formula & space group & functional & remark & result \\
\hline
InAg$_2$AlO$_4$ & P$\bar{3}$m1, no. 164 & r2SCAN & doubtful & direction-averaged lattice contribution to the thermal conductivity at 300 K 15.20 W/m·K; κ$_{lat}$ ⊥ c at 300 K 14.33 W/m·K; isotopically pure lattice thermal conductivity κ$_{pure}$ at 300 K, averaged over x, y and z 15.30 W/m·K \\
Na3ClF2 & P-3m1 & PET-MAD-S 1.6 (machine-learned potential) & - & elastic modulus C$_{44}$ 30.32 GPa; Poisson's ratio from the Hill-averaged bulk and shear moduli 0.247; longitudinal sound speed in the polycrystalline material 5.327 km/s; speed of sound (shear waves, polycrystal) 3.087 km/s; elastic-constant Debye temperature T$_D$ 412.4 K \\